First-principles data

H2 adsorbed on a full inhibitor layer of pyrrole (bound by pyrrole + OH* → C4H4N* + H2O; 2.7 per nm²) on amorphous Al2O3 with 7.2 OH per nm² (1.11 nm² cell) was studied in r²SCAN+rVV10 (remark: one patch of a glass that a learned potential made; the slab has a lower form), where its shortest distance from the molecule's H to the surface's Al equals 2.55 Å and its net Bader charge of the adsorbed molecule equals -0.01 e.
Within ωB97M-V//ωB97X-D3(BJ), the homogeneous gas reaction in which Mo(CO)₅ oxidatively adds CH₄ to afford MoH(CH₃)(CO)₅ is found to have a Eckart tunneling factor at the highest transition state (100 °C) of 1.2, a Eckart tunneling factor at the highest transition state (200 °C) of 1.1, a Eckart tunneling factor at the highest transition state (300 °C) of 1.1 and a Eckart tunneling factor at the highest transition state (400 °C) of 1.1.
the reaction of H₃PO₄(aq) with the low-k SiOCH model cluster SiF₃-CH₃ that cleaves the Si–C bond (3 additional explicit water molecules, 1 M etchant, associative mechanism) was studied in ωB97M-V/SMD//B3LYP-D4 (remark: this method missed its lab check; the change with temperature is unreliable), where its Gibbs energy barrier at 80 °C (largest rise from the reactants or any minimum reached first) equals 172.9 kJ/mol, its log10 of the Eyring rate per bond in s⁻¹ (80 °C, 1 mol/L of etchant) equals -12.7, its Gibbs energy barrier at 160 °C (largest rise from the reactants or any minimum reached first) equals 189.9 kJ/mol and its log10 of the Eyring rate per bond in s⁻¹ (160 °C, 1 mol/L of etchant) equals -10.0.
Sb_Si at the CoSi₂(111) (Si-terminated)/TaN(0001) (WC-type, N-terminated) coincidence interface (solute replacing the most open Si atom, one per 0.86 nm², 7:12 surface-cell coincidence, 10.9° rotation, strain on TaN -2.2% and -2.2%) was studied in r²SCAN (remark: not checked against measurements; an idealized interface, with no sites tried inside the TaN; a lower structure may exist; the clean interface may be only metastable), where its segregation energy from a substitutional site in bulk CoSi2 (negative if bound) equals -0.73 eV.
Within r²SCAN, layered hexagonal (held flat) GaN with Er on 41.7% of the cation sites (stress-free, one quasi-random Ga28Er20N48 cell) (remark: not checked against measurements) is found to have an energy relative to the wurtzite phase of 190.8 meV per formula unit.
Within LAK on r²SCAN geometries, a Zn atom (bonded to 4 O; 2.43 Å from the defect) at an O vacancy (charge +2; the missing O was bonded to 1 In and 3 Zn; nearest metals Zn at 2.4 Å, Zn at 2.4 Å, Zn at 2.4 Å, In at 2.6 Å and Zn at 3.1 Å) in amorphous In-Ga-Zn oxide (In:Ga:Zn = 1:1:4) (remark: such values missed their lab check; a learned potential made the glass; includes a lasting rearrangement of the glass) is found to have a quadrupole coupling C_Q of ⁶⁷Zn of 18.4 MHz.
Within r²SCAN ΔSCF on HSE06 geometries, an O atom (bonded to 2 Al at 1.75 to 1.78 Å and 1 Zn at 1.97 Å; 0.2 Å into the amorphous InGaZn4O7 from the interface) in a stack of a-Al₂O₃/a-InGaZn₄O₇ stack (remark: atoms' shifts narrowly missed their lab check; one small model of the interface) is found to have a core-level O 1s binding-energy shift (relative to the mean line inside the amorphous InGaZn4O7) of 0.39 eV.
Within optB88-vdW on rev-vdW-DF2 geometries, an ordered monolayer of the amine C6H7N (R-NH2 → RNH2*, R = phenyl) on bare Mo(110) (3.58 molecules per nm², 1 per cell) (remark: this kind of calculation missed its lab check; such changes were mostly too negative; noisy by about 0.05 eV) is found to have a change in work function on coating of -1.70 eV.